Calculations on the Pt-O pair (Pt on Ni's site and O off-centre on a vacant Ni site) in NiSi in Pnma (MnP type structure, 96-site supercell, 2.98 Å apart, on lattice sites 3.85 Å apart, sharing 2 host neighbours, O beside 3 Si) with DFT (r2SCAN) yield a shortest O-Si interatomic distance of 1.73 Å and a displacement of O from the ideal lattice site of 1.08 Å. With PBEsol ΔSCF on r²SCAN+rVV10 geometries, we obtain for a Cl atom (in Cl3Si; bonded to Si, and to Hf of the surface; Cl-Si 2.22 Å, Cl-surface Hf 2.67 Å) of the adsorbed product of the step SiCl3* → SiCl2* + Cl* (earlier: Si2Cl6 dissociates at its bond to SiCl3; SiCl3 = trichlorosilyl) on clean m-HfO₂(1̄11) (coverage = 0.76/nm2) (remark: not checked against measurements; the product may have lower forms) a Cl 2p3/2 core-electron binding energy shift (ΔCEBE) relative to Cl bound to Si in an isolated Si₂Cl₆ molecule of -1.76 eV. Calculations on the dissociation of adsorbed MoO₂I₂ into adsorbed MoOI₂ and O on CH₃-precovered Mo(321) (7.2 CH₃ per nm²) (supercell area of 1.11 nm²) with harmonic transition-state theory on rev-vdW-DF2 (remark: this method missed its lab check on clean surfaces' barriers; the saddle has no imaginary mode on a rigid slab; the layer rearranges into a higher form than its reference, and a lower one may exist; the search may have missed a lower arrangement of the layer; may be too fast, as any rise to the separated fragments isn't counted) yield a log10 of the unblocked reaction probability per gas-surface encounter at 300 °C (no blocking by the layer) of 0.0. With DFT (r2SCAN), we obtain for a defect pair of antisite As on the Ga sublattice and a Si substitutional on Ga (As_Ga–Si_Ga) in ZB gallium monoarsenide (charge +1, Cs symmetry, local vibrational mode: the highest of 3, mainly a stretch of As-Si) (remark: the cell may be too small) a ²⁸Si→³⁰Si isotope shift of the harmonic frequency for the defect's Si atom of -10.4 cm-1. With RPBE//rev-vdW-DF2, we obtain for SiHCl₃(ads) → SiCl₃(ads) + H(ads) on NbSi₂(101̄2) (Si termination, F precoverage 16.3 nm⁻²) (supercell area of 1.53 nm²) (remark: the layer has a lower arrangement that the search missed; the barrier may be too high, as the path starts above the reactants' lowest state; the surface itself rearranges; the layer rearranges into a higher form than its reference, and a lower one may exist; may include a further rebuilding of the surface; the clean surface's value is doubtful) a change in transition-state energy from the clean surface, with both energies relative to the gas of 4.25 eV. With HISS, we obtain for a defect pair of a B substitutional on Si and a Si vacancy (B_Si–V_Si) in zinc-blende Si₀.₅Ge₀.₅ (ordered-alloy cell, N↑ − N↓ equivalent to 1 μB with defect charge 0 and 2 μB with defect charge -1) (remark: the spin is unsure; such values missed their lab check) a luminescence band width at 0 K for capture of an electron by the defect with charge 0 of 0.10 eV and a free-to-bound emission linewidth at 0 K (hole capture in charge state -1) of 0.10 eV. Calculations on a defect pair of a Sc substitutional on Zr and an O vacancy (Sc_Zr–V_O) in baddeleyite (zirconium oxide) (charge +2, spin 1/2, on the O site with 3 Zr at a mean 2.09 Å, about C1 symmetry, nucleus: Zr with 7 O at 2.05 to 2.36 Å, 2.36 Å from the atom with the most spin) with r²SCAN on HSE06 geometries (remark: the isotropic part is numerically unsure by about 3 MHz; the isotropic part lacks core polarization; in a test radical the isotropic part was over 25% off the all-electron value) yield an isotropic ⁹¹Zr HFCC of 7.23 MHz. With HSE06-D3(BJ)//r²SCAN+rVV10, we obtain for the ligand transfer F* + HCl → Cl* + HF, which hands Cl to a top Sc atom (originally bonded to 6 F) on ScF3(100) at its sixfold site (1.62 nm² cell) (remark: not checked against measurements) an energy of adsorption before the reaction step (negative if bound) of -0.22 eV, an overall reaction energy, separated reactants to separated products of 0.08 eV, an energy of reaction from the isolated reactants to the adsorbed products, without desorption of -1.07 eV, a desorption energy of the volatile product of 1.16 eV and an energy change of reaction at infinite separation of reactants and products, using the lowest-energy form of the surface found of 0.04 eV.